rhombohedral IrCo₃Ta₄Ge₄ in R3m
functional: PBEsol
volume per atom: 16.5 A^3/atom

LaY2Lu3O9 in Cm
functional: HSE06
calculated width of the largest electronic gap close to E_F: 5.321 eV
calculated electronic gap between occupied and empty levels: 5.321 eV

Ta3S2 in I4/mmm, neutral C interstitial, 25-atom cell, from the pure elements
functional: SevenNet-l3i5 (machine-learned potential)
remark: doubtful: it includes the strain energy of another functional's geometry
defect formation enthalpy ΔH_f: 2.48 eV

orthorhombic InCu₂Ca in Pmma
functional: MGGAC
calculated band gap E_g: 0.00 eV

WPd2 in Immm, neutral W vacancy, 27-atom cell
functional: PBEsol+DMFT
largest long-lived d-shell local moment in the paramagnetic state: 0.021 Bohr magnetons
max. d-shell μ_inst: 0.817 Bohr magnetons

(100)-oriented orthorhombic Sc₂S₂Se surface in Immm, 14.9 Å thick film
functional: HSE12s
electron affinity: 3.58 eV

trigonal ordered TaWS₁.₅Se₂.₅ in P3m1, neutral Se-on-S antisite (site 2 of 3), periodic cell with 36 atoms
functional: r2SCAN+rVV10
average outward relaxation of the first-neighbor shell around the defect: 0.048 Å
largest displacement of a host atom: 0.050 Å

rhombohedral MnLa₂MgO₆ in R3̄
functional: PBEsol
maximum local spin moment: 2.464 Bohr magnetons

tetragonal YCa₃ in P4/nmm
functional: PBEsol
near-Fermi-level density of states (DOS, window half-width ≈ 0.4 eV): 1.271 states/eV per atom

Ga₂AuPdCa, slab cut parallel to the (100) plane, around 8 Å in thickness, indices relative to the ordered structure's axes
functional: PBEsol
a: 4.178 Å
unit cell dimension b: 10.89 Å
mean NN distance: 2.631 Å
thickness between the outermost atoms: 6.657 Å

orthorhombic Zn₂BeSSe₂ in Imm2
functional: HSE06
ΔH_f: -0.89 eV atom⁻¹

Co2AuSi4 in R-3m, Ge substituting for Si (10-fold site), 1 in 16
functional: MS2
remark: doubtful: it includes the strain energy of another functional's geometry
substitution energy E_sub: 0.38 eV